Pt2Se3 (R-3m, No. 166); r²SCAN+D3(BJ); density of states N(E) averaged over approximately EF ± 0.2 eV 0.240 states/eV per atom
Na5CuN2 (I4/mmm, No. 139), -0.5% uniaxial strain parallel to [001]; r2SCAN meta-GGA; density of states N(E) averaged over approximately EF ± 0.2 eV 0.377 states/eV per atom; strain energy 0.215 meV atom⁻¹; uniaxial stress σ (positive in tension) -0.616 GPa
NbAl2 (P6422, No. 181); DFT (PBEsol); density of states N(E) averaged over approximately EF ± 0.2 eV 0.808 states/eV per atom
Al5As2Sb3 (R-3m, No. 166); r2SCAN meta-GGA; density of states N(E) averaged over approximately EF ± 0.2 eV 0.357 states/eV per atom
Pd5InSb (P4/mmm, No. 123); BEEF-vdW; density of states N(E) averaged over approximately EF ± 0.2 eV 0.222 states/eV per atom
USn (R-3m, No. 166); r2SCAN meta-GGA; density of states N(E) averaged over approximately EF ± 0.2 eV 1.292 states/eV per atom; average vF 3.250 10⁵ m/s; spin polarization ratio near the Fermi energy 63.19 %; largest atomic spin magnetic moment 2.032 Bohr magnetons
Hf2MoPb (P4/mmm, No. 123); HSE06 hybrid DFT; density of states N(E) averaged over approximately EF ± 0.2 eV 0.305 states/eV per atom; average vF 5.839 10⁵ m/s
Ti3Ta3Si4 (Amm2); r2SCAN meta-GGA; density of states N(E) averaged over approximately EF ± 0.2 eV 0.311 states/eV per atom